Calculated properties

According to SevenNet-l3i5 (machine-learned potential), InAlGa2O6 (R3) has a B0 of 187 GPa.